DFT results

| Formula | Symmetry | System | Theory | Remark | Result |
|---|---|---|---|---|---|
| La1 O6 Pt1 Sb1 | P312 | (10-10) biaxial strain, ε = -1.6% | SevenNet-l3i5 (machine-learned potential) | - | strain energy per atom 3.740 meV atom⁻¹; average in-plane normal stress (+ tensile, − compressive) -2.601 GPa |
| Al1 Co5 | P-62m | (0001) biaxial strain, ε = +2% | DFT (PBEsol) | - | strain energy per atom 10.53 meV atom⁻¹; average in-plane normal stress (+ tensile, − compressive) 7.823 GPa |
| Hf2 Ru1 Ti1 | P4/mmm | (001) biaxial strain, ε = +1.5% | DFT (PBEsol) | doubtful | strain energy per atom 4.832 meV atom⁻¹ |
| ordered ScSe0.2S0.8 | Immm | uniaxial strain ε = -1.5% along [100] | PET-OMAD-S (machine-learned potential) | - | strain energy per atom 1.235 meV atom⁻¹; uniaxial tensile stress (negative in compression) -1.518 GPa |